First-principles data

formula	symmetry	theory	remark	excess enthalpy over a mechanical mixture of Immm Na₃Ag₂F₅ and Immm Li₃Ag₂F₅ [meV atom⁻¹]
sodium lithium silver fluoride Na₂LiAg₂F₅	Imm2, #44	vdW-DF	doubtful: the cell and its end members may not have kept one structure	6.179
sodium lithium silver fluoride NaLi₂Ag₂F₅	Imm2, #44	r2SCAN+D3(BJ)	doubtful: it includes the strain energy of another functional's geometry	21.19